clean (110) surface of molybdenum, reaction MoO2Cl2 → MoO2Cl* + Cl* at a full inhibitor layer of (dimethylamino)trimethylsilane (bound by SiMe3(NMe2) → SiC5H14N* + ½ H2; 2.0 per nm²), in-plane cell area 1.54 nm², pressure of the gas 10 Pa
functional: transition-state theory on r2SCAN+rVV10
remark: not checked against measurements; an upper limit; the inhibitors move aside, over an unknown barrier; with estimated vibrations
log10 of the reaction probability per collision (400 °C): 0.0

TiCl4 + (CH3)2NNH2 → Ti(CH3N(CH3)NH)Cl3 + HCl (protonolysis, gas phase)
functional: transition-state theory with Eckart tunneling on ωB97M-V//ωB97X-D3(BJ)
remark: this method missed its lab check on rates
log10 of the reaction probability per collision (100 °C, high-pressure limit): -7.2
log10 of the reaction probability per collision (200 °C, high-pressure limit): -6.9
log10 of the reaction probability per collision (300 °C, high-pressure limit): -6.6
log10 of the reaction probability per collision (400 °C, high-pressure limit): -6.4

gas-phase protolysis Ir(MeCp)(chd) + N2H4 → Ir(NH2NH)(chd) + MeCpH, MeCpH: 1-methylcyclopentadiene, chd: 1,3-cyclohexadiene
functional: transition-state theory with Eckart tunneling on ωB97M-V//ωB97X-D3(BJ)
remark: this method missed its lab check on rates
log10 of the reaction probability per collision (100 °C, high-pressure limit): -28.1
log10 of the reaction probability per collision (200 °C, high-pressure limit): -23.5
log10 of the reaction probability per collision (300 °C, high-pressure limit): -20.4
log10 of the reaction probability per collision (400 °C, high-pressure limit): -18.2

bare TiN(100), reaction Ru(EtCp)2 → C14H17Ru* + H* (by C-H scission, on the surface's metal atoms; Ru(EtCp)2 = bis(ethylcyclopentadienyl)ruthenium) at a full inhibitor layer of pivalic acid (bound by tBuCOOH → C5H9O2* + ½ H2; 3.9 per nm²), 1.78 nm² cell, gas at 10 Pa
functional: transition-state theory on rev-vdW-DF2//r2SCAN+rVV10
remark: not checked against measurements; from a constrained structure, not a true saddle; the reference layer relaxed to a lower form; with estimated vibrations
log10 of the reaction probability per collision (250 °C): -30.5

OH-terminated amorphous TiO2 (4.1 OH nm⁻²), reaction O-H* + Hf(OtBu)4 → O-Hf(OtBu)3* + tBuOH (Hf(OtBu)4 = tetrakis(tert-butoxo)hafnium), in-plane cell area 1.46 nm², pressure of the gas 10 Pa
functional: transition-state theory on HSE06-D3(BJ)//r2SCAN+rVV10
remark: r2SCAN+rVV10 missed its lab check on sticking probabilities; an upper limit; no saddle was found; one patch of a glass that a learned potential made; the path is probably at a poor site
log10 of the reaction probability per collision (250 °C): 0.0

gas-phase abstraction reaction of BBr3 with SiH3 to give BBr2 and SiH3Br
functional: transition-state theory with Eckart tunneling on ωB97M-V//ωB97X-D3(BJ)
log10 of the reaction probability per collision (100 °C, high-pressure limit): -8.7
log10 of the reaction probability per collision (200 °C, high-pressure limit): -7.8
log10 of the reaction probability per collision (300 °C, high-pressure limit): -7.2
log10 of the reaction probability per collision (400 °C, high-pressure limit): -6.7

clean (110) surface of tungsten, reaction Hf(NO3)4 → HfN4O12* (with its ring open) at a full inhibitor layer of acetylacetone (enol) (bound by Hacac → C5H7O2* + ½ H2; 2.7 per nm²), less one molecule per cell,, in-plane cell area 1.48 nm², pressure of the gas 10 Pa
functional: transition-state theory on rev-vdW-DF2//r2SCAN+rVV10
remark: not checked against measurements; an upper limit; with estimated vibrations
log10 of the reaction probability per collision (250 °C): 0.0

gas-phase reaction MoH2Cp2 + HOSiH2OSiH2OH → MoH(OSiH2OSiH2OH)Cp2 + H2, second reactant: a molecular model of a pair of neighbouring silanols; surface modeled: silica
functional: transition-state theory with Eckart tunneling on ωB97M-V//ωB97X-D3(BJ)
remark: not checked against measurements; a proton relay through the neighboring OH wasn't searched, and can be far lower
log10 of the reaction probability per collision (100 °C, high-pressure limit): -27.0
log10 of the reaction probability per collision (200 °C, high-pressure limit): -22.7
log10 of the reaction probability per collision (300 °C, high-pressure limit): -19.9
log10 of the reaction probability per collision (400 °C, high-pressure limit): -17.8

methylated a-SiO2 (SiOCH model) with 2.8 Si-CH3 and 1.4 OH per nm², reaction O-H* + Ta(NtBu)(NMe2)3 → O-Ta(NtBu)(NMe2)2* + HNMe2 (Ta(NtBu)(NMe2)3 = (tert-butylimido)tris(dimethylamido)tantalum), in-plane cell area 1.45 nm², pressure of the gas 10 Pa
functional: transition-state theory on HSE06-D3(BJ)//r2SCAN+rVV10
remark: r2SCAN+rVV10 missed its lab check on sticking probabilities; an upper limit; no saddle was found; one patch of a glass that a learned potential made; the slab may have a lower form
log10 of the reaction probability per collision (250 °C): 0.0

the gas-phase silylation Ru(Me-amd)2(CO)2 + SiH4 → Ru(Me-amd)(SiH3)(CO)2 + HMe-amd, HMe-amd: N,N'-dimethylacetamidine, Me-amd: N,N'-dimethylacetamidinate
functional: transition-state theory with Eckart tunneling on ωB97M-V//ωB97X-D3(BJ)
remark: not checked against measurements
log10 of the reaction probability per collision (100 °C, high-pressure limit): -13.8
log10 of the reaction probability per collision (200 °C, high-pressure limit): -12.0
log10 of the reaction probability per collision (300 °C, high-pressure limit): -10.7
log10 of the reaction probability per collision (400 °C, high-pressure limit): -9.8

gas-phase reaction Hf(MeCp)2(CH3)2 + B(OH)(OSiH3)2 → Hf(OB(OSiH3)2)(MeCp)2(CH3) + CH4, second reactant: a molecular model of boron's hydroxyl; surface modeled: silica
functional: transition-state theory with Eckart tunneling on ωB97M-V//ωB97X-D3(BJ)
remark: not checked against measurements
log10 of the reaction probability per collision (100 °C, high-pressure limit): -11.2
log10 of the reaction probability per collision (200 °C, high-pressure limit): -10.6
log10 of the reaction probability per collision (300 °C, high-pressure limit): -10.2
log10 of the reaction probability per collision (400 °C, high-pressure limit): -9.9

vapor-phase abstraction reaction of SiCl(CH3)3 with hydrogen atoms producing Si(CH3)3 and HCl
functional: transition-state theory with Eckart tunneling on ωB97M-V//ωB97X-D3(BJ)
log10 of the reaction probability per collision (100 °C, high-pressure limit): -14.2
log10 of the reaction probability per collision (200 °C, high-pressure limit): -11.7
log10 of the reaction probability per collision (300 °C, high-pressure limit): -10.0
log10 of the reaction probability per collision (400 °C, high-pressure limit): -8.8

the gas-phase protolysis Ga(CH3)3 + CH3OH → Ga(CH3O)(CH3)2 + CH4
functional: transition-state theory with Eckart tunneling on ωB97M-V//ωB97X-D3(BJ)
remark: this method missed its lab check on rates
log10 of the reaction probability per collision (100 °C, high-pressure limit): -9.3
log10 of the reaction probability per collision (200 °C, high-pressure limit): -8.5
log10 of the reaction probability per collision (300 °C, high-pressure limit): -7.8
log10 of the reaction probability per collision (400 °C, high-pressure limit): -7.3

gas-phase reaction Hf(CH3O)3Cp + HOSiH2OSiH2OH → Hf(OSiH2OSiH2OH)(CH3O)2Cp + CH3OH, path: direct proton transfer from the second OH; second reactant: a molecular model of a pair of neighbouring silanols; surface modeled: silica
functional: transition-state theory with Eckart tunneling on ωB97M-V//ωB97X-D3(BJ)
remark: not checked against measurements; overstated, as the saddle lies below the reactants
log10 of the reaction probability per collision (100 °C, high-pressure limit): -1.8
log10 of the reaction probability per collision (200 °C, high-pressure limit): -3.4
log10 of the reaction probability per collision (300 °C, high-pressure limit): -4.3
log10 of the reaction probability per collision (400 °C, high-pressure limit): -5.0

gas-phase abstraction Ru(dmbd)(CO)3 + CH3 → Ru(CH3C(CH2)C(CH2)CH2)(CO)3 + CH4, dmbd: 2,3-dimethylbutadiene
functional: transition-state theory with Eckart tunneling on ωB97M-V//ωB97X-D3(BJ)
remark: not checked against measurements
log10 of the reaction probability per collision (100 °C, high-pressure limit): -9.5
log10 of the reaction probability per collision (200 °C, high-pressure limit): -8.6
log10 of the reaction probability per collision (300 °C, high-pressure limit): -7.9
log10 of the reaction probability per collision (400 °C, high-pressure limit): -7.4

the gas-phase protolysis AlH(CH3)2 + CH3OH → Al(CH3O)(CH3)2 + H2
functional: transition-state theory with Eckart tunneling on ωB97M-V//ωB97X-D3(BJ)
remark: this method missed its lab check on rates; overstated, as the saddle lies below the reactants
log10 of the reaction probability per collision (100 °C, high-pressure limit): -0.9
log10 of the reaction probability per collision (200 °C, high-pressure limit): -1.7
log10 of the reaction probability per collision (300 °C, high-pressure limit): -2.2
log10 of the reaction probability per collision (400 °C, high-pressure limit): -2.6

bare Ru(0001), reaction RuO4 → RuO3* + O* at a full inhibitor layer of 2,2,6,6-tetramethyl-3,5-heptanedione (enol) (bound by Hthd → C11H19O2* + ½ H2; 1.9 per nm²), 1.57 nm² cell, gas at 10 Pa
functional: transition-state theory on optB88-vdW//r2SCAN+rVV10
remark: not checked against measurements; from a constrained structure, not a true saddle; the inhibitors move aside, over an unknown barrier; the top may be a constrained point on the way into the layer; with estimated vibrations
log10 of the reaction probability per collision (250 °C): 0.0

the gas-phase silylation Rh(acac)(cod) + SiH4 → Rh(SiH3)(cod) + Hacac, Hacac: acetylacetone (enol), acac: acetylacetonate, cod: 1,5-cyclooctadiene
functional: transition-state theory with Eckart tunneling on ωB97M-V//ωB97X-D3(BJ)
remark: not checked against measurements
log10 of the reaction probability per collision (100 °C, high-pressure limit): -18.3
log10 of the reaction probability per collision (200 °C, high-pressure limit): -15.1
log10 of the reaction probability per collision (300 °C, high-pressure limit): -13.0
log10 of the reaction probability per collision (400 °C, high-pressure limit): -11.5

amorphous Si3N4 with 4.3 NH2 and 4.3 NH per nm², reaction N-H* + PCl3 → N-PCl2* + HCl, 1.16 nm² cell, gas at 10 Pa
functional: transition-state theory on r2SCAN+rVV10
remark: this method missed its lab check on sticking probabilities; its edge-sharing tetrahedra may be unusually reactive; one patch of a glass that a learned potential made; the slab has a lower form
log10 of the reaction probability per collision (250 °C): -0.7

bare amorphous HfO2, reaction [C2H6N]* + HfCl4 → Cl* + [C2H6N]HfCl3* at a full inhibitor layer of (dimethylamino)trimethylsilane (bound by SiMe3(NMe2) → SiC3H9* + C2H6N*; 0.8 per nm²), 1.19 nm² cell, gas at 10 Pa
functional: transition-state theory on rev-vdW-DF2//r2SCAN+rVV10
remark: not checked against measurements; a higher saddle may lie on the way; an upper limit; one patch of a glass that a learned potential made; with estimated vibrations
log10 of the reaction probability per collision (250 °C): 0.0

gas-phase formation of TaCl4I and SiH2ClI from TaCl5 and SiH2I2 via ligand exchange
functional: transition-state theory with Eckart tunneling on ωB97M-V//ωB97X-D3(BJ)
remark: not checked against measurements
log10 of the reaction probability per collision (100 °C, high-pressure limit): -15.4
log10 of the reaction probability per collision (200 °C, high-pressure limit): -13.3
log10 of the reaction probability per collision (300 °C, high-pressure limit): -12.0
log10 of the reaction probability per collision (400 °C, high-pressure limit): -11.1

gas-phase reaction MoH2Cp2 + Si(OH)(OSiH3)3 → MoH(OSi(OSiH3)3)Cp2 + H2, second reactant: a molecular model of a lone silanol; surface modeled: silica
functional: transition-state theory with Eckart tunneling on ωB97M-V//ωB97X-D3(BJ)
remark: not checked against measurements
log10 of the reaction probability per collision (100 °C, high-pressure limit): -27.5
log10 of the reaction probability per collision (200 °C, high-pressure limit): -23.1
log10 of the reaction probability per collision (300 °C, high-pressure limit): -20.3
log10 of the reaction probability per collision (400 °C, high-pressure limit): -18.2

hydroxylated hexagonal La2O3(0001) (10.0 OH/nm²), reaction OH* + BuSH → SBu* + H2O (BuSH = butanethiol), in-plane cell area 1.20 nm², pressure of the gas 10 Pa
functional: transition-state theory on rev-vdW-DF2//r2SCAN+rVV10
remark: this method missed its lab check on sticking probabilities; an upper limit; no saddle was found; the slab has a lower form; the surface has many forms, and lower ones may exist
log10 of the reaction probability per collision (250 °C): -0.6

clean (111) surface of copper, reaction [C2F3O2]* + Ru(tmm)(CO)3 → [C2F3O2]Ru(tmm)(CO)2* + CO (Ru(tmm)(CO)3 = tricarbonyl(trimethylenemethane)ruthenium) at a full inhibitor layer of CF3COOH (bound by CF3COOH → C2O2F3* + ½ H2; 6.1 per nm²), less one molecule per cell,, in-plane cell area 1.48 nm², pressure of the gas 10 Pa
functional: transition-state theory on rev-vdW-DF2//r2SCAN+rVV10
remark: not checked against measurements; no saddle was found; the products lie above the transition state; with estimated vibrations
log10 of the reaction probability per collision (250 °C): -23.7